First-principles data

SiH2 on bare NiSi(010), Miller indices referred to the Pnma cell with b as the short axis, not dissociated, surface concentration 0.89E14 cm-2 by RPBE (remark: the thin slab distorts; the surface is metastable, as it has a lower form; at best metastable, as a reacted form is lower in r2SCAN+rVV10; a bond of the surface opens) -> shortest Si(adsorbate)-Ni(surface) bond length 2.31 angstrom